First-principles data

When Cs2LiO4V in Cmc2_1 is calculated with r2SCAN, the electronic permittivity by r2SCAN is 2.95.
When Cs3Sb4SnTa in P2_1 is calculated with r2SCAN, the bulk modulus is 10 GPa.